Q: What does r2SCAN+rVV10+SOC give for Cd3Be2SSe4 (space group R3m, rhombohedral)?
A: The calculated minimum vertical band gap is 1.245 eV.

Task: estimate the MACE-MPA-0 (machine-learned potential) result for Ir4CuAl3 (space group P4/mmm, tetragonal) (remark: without LO-TO splitting).
Answer: top zone-centre optical mode 388 1/cm